| crystal | symmetry | case | theory | remark | result | experimental value |
|---|---|---|---|---|---|---|
| Sn$_2$PbMg$_2$S$_5$ | I4/mmm | -1% biaxial strain in the (001) plane | PET-OMat-S (machine-learned potential) | - | volume 22.7 Å³/atom | - |
| Ni$_2$IrGeSi$_2$ | Pmm2 | at 4 GPa | PBEsol | - | lattice constant a 2.944 Å; lattice constant b 3.449 Å; lattice constant c 14.54 Å; density 9.862 g/cm³; mean distance to the nearest neighbour 2.322 Å; mean distance from the Ir site to its 10 nearest neighbours 2.611 Å | - |
| MoSSe | P-6m2 | at 2 GPa | GFN1-xTB (tight binding) | doubtful: it relaxed to a cell whose proportions differ from the given one's by over 8% | computed smallest direct gap 0.694 eV | - |
| gadolinium aluminate | P3m1 | - | LDA | - | largest spin moment on one atom 6.853 μB | GdAlO3 (Pnma): ordered moment 6.1 μB (for Gd, below 0.83 of the Néel temperature, neutron diffraction) |
| NiPtSi$_2$ | Pmc2$_1$ | at 10 GPa | optB86b-vdW | - | density of states within about 0.2 eV of the Fermi level 0.223 states/eV per atom | - |
| Na3As-type lithium phosphide | - | +1% biaxial strain in the (0001) plane | r2SCAN | - | lowest optical phonon at the zone centre (negative if imaginary) 129.7 cm⁻¹ | - |
| NbMo$_2$TiS$_8$ | P3m1 | -1% uniaxial strain along [1-100] | r2SCAN+rVV10 | - | density of states within about 0.4 eV of the Fermi level 0.273 states/eV per atom | - |
| Ti$_2$LaKO$_6$ | I$\bar{4}$2m | +1.5% biaxial strain in the (001) plane | PBEsol | - | lattice constant a 5.545 Å; lattice constant c 7.760 Å; density 5.147 g/cm³; mean distance to the nearest neighbour 2.085 Å; shortest distance from La to its first shell of neighbours 2.510 Å; longest distance from La to its first shell of neighbours 3.011 Å | - |